Simulation summary

| crystal | space group | case | theory | remark | result |
|---|---|---|---|---|---|
| TiAgCuAl | No. 99 | - | HSE | - | density of states within about 0.2 eV of the Fermi energy 0.427 states/eV per atom; mean Fermi velocity ⟨v_F⟩ 6.341 10⁵ m/s |
| TaWMo₂ | No. 44 | - | EAM (force field) | without LO-TO splitting | highest phonon wavenumber at q = 0 (without LO–TO splitting) 251 cm-1 |
| LaZn3Al | I4mm | (100) surface, 8.6 Å film | r²SCAN | - | work function φ 3.60 eV |
| VSn₂TaTe₅Se₃ | No. 6 | - | PBEsol+DMFT | - | largest persistent d-electron local moment in the paramagnet 0.863 μ_B; largest instantaneous d-shell magnetic moment 2.025 μ_B; quasiparticle mass renormalization 1.366 |
| Hf4NiSi | P4/mcc | neutral Hf-on-Ni antisite, 24-atom cell | HSE | - | density of states within about 0.4 eV of the Fermi energy 0.707 states/eV per atom |
| NiGaF₆ | No. 148 | (101̄0) slab, 7.1 Å thin film | GGA-PBEsol | - | net spin moment 0.23 μB/atom |
| V₅Ru | No. 65 | - | PET-OMAD-S (machine-learned potential) | - | volume per atom 12.9 Å³/atom |
| zinc-blende GaN | - | substitutional Cr on the Ga site, 1 in every 27 substituted | GGA-PBEsol | - | total spin moment per cell 2.926 μ_B; largest local magnetic moment (spin contribution) 2.216 μ_B |
| Ga₃Al₅P₅As₃ | No. 8 | neutral P vacancy (site 4 of 5), 32-atom simulation cell | HSE | - | theoretical ε(lowest unoccupied) − ε(highest occupied) 0.000 eV |
| ordered In₀.₅Al₀.₅Se | No. 160 | (112̄0) slab, 9.3 Å thin film | HSE | - | ionization potential (IP) 5.15 eV |
| Ba₂UNiO₆ | No. 225 | substitutional N on the O site, 1 in every 18 substituted | r²SCAN | - | total spin moment per cell 5.003 μ_B; largest local magnetic moment (spin contribution) 1.609 μ_B |
| Ta₃Mo₅ | No. 123 | substitutional vanadium on the Mo site (next to 2 Mo and 6 Ta), 1 in every 20 substituted | GGA-PBEsol | - | ΔE_sub 0.20 eV |
| Bi₂Sb₂SeTe₅ | No. 12 | substitutional Pb on the Bi site, 1 in every 6 substituted | DFT-LDA | doubtful: it includes the strain energy of another functional's geometry | ΔE_sub 0.07 eV |
| ordered MoSi₀.₅Ge₁.₅ | No. 8 | (0 1 0) slab, 4.9 Å thin film | DFT-LDA | - | work function φ 4.85 eV |
| Ti₅Hf₂C₂N₅ | No. 2 | - | r²SCAN-L | - | density of states within about 0.4 eV of the Fermi energy 0.334 states/eV per atom |
| GeHfO3 | R3m | (11-20) surface, 5.8 Å film | GGA-PBEsol | - | conduction band minimum below the vacuum level 2.72 eV |